CaAg2Sb2 (space group Cmcm); DFT (r2SCAN); Ag 4d orbital occupancy per atom: 9.9; barycentre of the filled part of the Ag 4d band referenced to the Fermi energy: -4.79 eV; Sb 5s orbital occupancy per atom: 1.8; barycentre of the filled part of the Sb 5s band referenced to the Fermi energy: -9.09 eV; Sb 5p orbital occupancy per atom: 3.9; barycentre of the filled part of the Sb 5p band referenced to the Fermi energy: -2.41 eV
tetragonal AgFe2Ti3 (space group P4/mmm); DFT (r2SCAN); Ti 3d orbital occupancy per atom: 2.9; barycentre of the filled part of the Ti 3d band referenced to the Fermi energy: -1.97 eV; Fe 3d orbital occupancy per atom: 6.9; barycentre of the filled part of the Fe 3d band referenced to the Fermi energy: -2.12 eV; Ag 4d orbital occupancy per atom: 9.7; barycentre of the filled part of the Ag 4d band referenced to the Fermi energy: -5.40 eV
tetragonal GeMg4Rh5 (space group P4/mmm); DFT (r2SCAN); Rh 4d orbital occupancy per atom: 8.7; barycentre of the filled part of the Rh 4d band referenced to the Fermi energy: -2.16 eV; Ge 4s orbital occupancy per atom: 1.3; barycentre of the filled part of the Ge 4s band referenced to the Fermi energy: -10.09 eV; Ge 4p orbital occupancy per atom: 2.7; barycentre of the filled part of the Ge 4p band referenced to the Fermi energy: -4.74 eV
rhombohedral CoGa4Ni2Y (space group R-3m); DFT (r2SCAN); Ga 4s orbital occupancy per atom: 1.1; barycentre of the filled part of the Ga 4s band referenced to the Fermi energy: -7.15 eV; Ga 4p orbital occupancy per atom: 2.4; barycentre of the filled part of the Ga 4p band referenced to the Fermi energy: -3.81 eV